| Crystal | Symmetry | Method | Crystal density [g/cc] | E_hull (compound itself excluded from the hull) [meV/atom] | Cohesive energy per atom [eV/atom] | Total DOS at the Fermi energy [per eV per atom] |
|---|---|---|---|---|---|---|
| Nb3AsTe3 | P63/m | r2SCAN | 7.16 | -13 | 4.78 | 0.35 |